Computed values

1. α-cristobalite SiO2(101) with single silanols (one OH per surface Si) at 4.9 per nm², reaction O-Si(OEt)3* → O-Si(OH)(OEt)2* + CH2=CH2 (alkene elimination; following O-H* + Si(OEt)4 → O-Si(OEt)3* + EtOH; the grafted Si is bonded to one O of the surface), 1.63 nm² cell: RPBE//r2SCAN+rVV10 (remark: not checked against measurements) activation barrier 2.02 eV, reverse barrier (from the adsorbed products) 1.61 eV
2. Si(111) whose top-layer Si atoms each carry one H, etch step (*Si)SiH3 + HCl(g) → *SiH + SiH3Cl(g) (HCl breaking the last Si-Si back bond), 1.15 nm² cell: ωB97M-V//r2SCAN+rVV10 (remark: r2SCAN+rVV10 missed its lab check on barriers) activation barrier (from the adsorbed state) 1.55 eV, transition-state energy (relative to the separated reactants) 1.40 eV, reverse barrier (from the adsorbed products) 2.24 eV, overall barrier (largest rise from any state to a later one, desorption included) 1.55 eV
3. a-HfO2 (6.7 OH/nm²), reaction BCl3 → BCl2* + Cl*, 1.19 nm² cell: rev-vdW-DF2//r2SCAN+rVV10 (remark: r2SCAN+rVV10 missed its lab check on barriers; includes a surface proton's move; one patch of a glass that a learned potential made; other bonds change too) activation barrier (from the adsorbed state) 0.14 eV
4. amorphous Al2O3 with 7.2 OH per nm², reaction SiCl4 → SiCl3* + Cl*, 1.11 nm² cell: r2SCAN+rVV10 (remark: this method missed its lab check on barriers; a higher saddle may lie on the way; includes a surface proton's move; one patch of a glass that a learned potential made; other bonds change too; the slab has a lower form) activation barrier (from the adsorbed state) 0.20 eV